Computed values

PBEsol predicts that TlSr2IO6 (space group No. 146) has a G_VRH of 24.54 GPa, an E_Hill of 63.97 GPa, a second-order elastic constant C11 of 122.9 GPa, a second-order elastic constant C12 of 67.65 GPa and a second-order elastic constant C13 of 36.53 GPa.
PET-OMAD-S (machine-learned potential) predicts that HgMgNaSb (space group No. 216) has a G_VRH of 15.29 GPa, an E_Hill of 40.38 GPa, a second-order elastic constant C11 of 62.19 GPa, a second-order elastic constant C12 of 25.11 GPa, a second-order elastic constant C44 of 13.44 GPa and a ν_VRH of 0.320.